Simulation summary

crystal; symmetry; system; theory; mean nearest-neighbor separation [angstrom]; slab thickness between the outermost nuclei [angstrom]; minimum interatomic distance [angstrom]
AuPt; R-3m, rhombohedral; (10-10) surface, 6.5 Å thick film; DFT-PBEsol; 2.717; 5.031; 2.665
Cd3Pd; Pm-3m, cubic; (111) surface, 9.6 Å thick film; DFT-PBEsol; 2.829; 7.599; 2.771
GeSi3TiV; C2, monoclinic; (100) surface, 6.3 Å thick film; DFT-PBE; 2.522; 4.486; 2.430
TiNbGe4; F222; (110) surface, 8.6 Å film; DFT-PBEsol; 2.582; 7.728; 2.528